Simulation summary

Compound, Space group, System, Method, Remark, Result
tetragonal RuMnYC2, "I-4m2, No. 119", "neutral vacant Y site, 25 atoms per supercell", PBEsol+DMFT, -, largest lasting moment of a d shell in the paramagnet 0.660 μB; largest instantaneous moment of a d shell 1.997 μB
L11 PtCu, R-3m, "Sn substituting for Pt, 1 in 16", hybrid DFT (HSE06), -, substitution energy -0.13 eV
trigonal In2ScN3, "P3m1, No. 156", "(11-20) surface plane, 3.5 Å thick film", DFT (r2SCAN), -, electron affinity 2.97 eV
orthorhombic Rh3Zr3Hf2, "Immm, No. 71", -, DFT (r2SCAN), -, energy of formation -0.61 eV/atom
TaSi, P213, -, BEEF-vdW, -, density of states within about 0.2 eV of the Fermi level 0.325 states/eV per atom
tetragonal HfZnN2, "I-42d, No. 122", "neutral Zn antisite on the Hf site, 32 atoms per supercell", BEEF-vdW, -, net spin moment of the cell 1.997 μB; largest spin moment on one atom 0.225 μB
monoclinic In2Ag7Au3, "P2/m, No. 10", -, DFT (PBEsol), -, density of states within about 0.4 eV of the Fermi level 0.318 states/eV per atom
monoclinic PtCa2SrBa, "P2/m, No. 10", "Ca-site Zr, site fraction 1/12", r2SCAN+D3(BJ)-ATM, -, density of states within about 0.4 eV of the Fermi level 0.828 states/eV per atom
In4GaAl2As7, P1, "neutral As vacancy (site 3 of 7), 28-atom cell", hybrid DFT (HSE06), -, theoretical widest gap near the Fermi level 0.579 eV; theoretical gap between filled and empty levels 0.000 eV
cubic Zn3Zr3N, "Fd-3m, No. 227", "Zn-site Al (12-fold site), site fraction 1/12", DFT (PBEsol), -, density of states within about 0.4 eV of the Fermi level 0.639 states/eV per atom
Fe7Ir, I4/mmm, "(100) surface, 10.1 Å film", r2SCAN+rVV10, -, density of states within about 0.2 eV of the Fermi level 0.693 states/eV per atom; spin polarisation near the Fermi level -60.69 %; largest spin moment on one atom 3.107 μB
orthorhombic CuGeO3, -, "Cu-site Bi, site fraction 1/6", DFT (r2SCAN), not the ground state, net spin moment of the cell 4 μB; largest spin moment on one atom 0.655 μB
tetragonal AlAu4Y5, "P4/mmm, No. 123", -, DFT-LDA, doubtful: it includes the strain energy of another functional's geometry, energy of formation -0.79 eV/atom
monoclinic PdPb2Cl6, "P21/c, No. 14", -, hybrid DFT (HSE06), -, shortest distance between two atoms 2.301 Å
tetragonal ZnPd9Ta2, "P4/mmm, No. 123", "neutral Pd antisite on the Ta site, 24 atoms per supercell", DFT (PBEsol), -, density of states within about 0.4 eV of the Fermi level 0.657 states/eV per atom
D019 WIr3, P63/mmc, -, DFT (r2SCAN), -, energy of formation -0.36 eV/atom
monoclinic SnK2Cs2GeF12, "C2, No. 5", -, DFT (PBEsol), -, energy of mixing from CsKSnF6 and CsKGeF6 in the P312 structure 0.819 meV/atom
Hf6CoZn2, P-62m, "Nb substituting for Hf (13-fold site), 16.7% Nb", PBEsol+DMFT, -, largest lasting moment of a d shell in the paramagnet 0.221 μB; largest instantaneous moment of a d shell 1.816 μB
tetragonal Ir3VTi4, "I4/mmm, No. 139", "(100) surface plane, 10.8 Å thick film", DFT (PBEsol), -, work function 4.55 eV
orthorhombic W3NbTa2, "Cmmm, No. 65", -, DFT (r2SCAN), -, lattice constant a 4.573 Å; lattice constant b 13.67 Å; lattice constant c 6.446 Å; density 16.59 g/cm³; mean distance to the nearest neighbour 2.788 Å; shortest distance between two atoms 2.784 Å
tetragonal Rb2AsOF5, "I4mm, No. 107", "(100) surface plane, 11.8 Å thick film", N12, -, ionization energy 6.15 eV
monoclinic NbTaY6O14, "C2/m, No. 12", "neutral Nb self-interstitial, 44 atoms per supercell", PBEsol+DMFT, -, largest lasting moment of a d shell in the paramagnet 0.751 μB; largest instantaneous moment of a d shell 1.523 μB
trigonal Hg5CdTe6, "P31m, No. 157", -, PET-OMAD-S (machine-learned potential), -, shear modulus (Hill average) 10.64 GPa; Young's modulus (Hill average) 29.22 GPa; highest zone-centre vibration of the computed cell 146.3 cm⁻¹; energy of mixing from HgTe and CdTe in the P63mc structure 1.888 meV/atom; Poisson's ratio (Hill average) 0.373; longitudinal speed of sound in a polycrystal 2.642 km/s
trigonal InGeO3, "P-31m, No. 162", "(10-10) surface plane, 13.9 Å thick film", SevenNet-0 (machine-learned potential), -, surface energy 0.83 J/m2